Calculated properties

DFT (LDA) run on Al2BGaP4 in Amm2, substitutional silicon on the aluminum site (Si(Al)), site fraction 1/8 (remark: doubtful: it includes the strain energy of another functional's geometry) finished: energy of substitution = 1.19 eV
MS-PBEl run on vanadium disilicide in P3212, substitutional bismuth on the vanadium site (Bi(V)), site fraction 1/9 (remark: doubtful: it includes the strain energy of another functional's geometry) finished: energy of substitution = 7.00 eV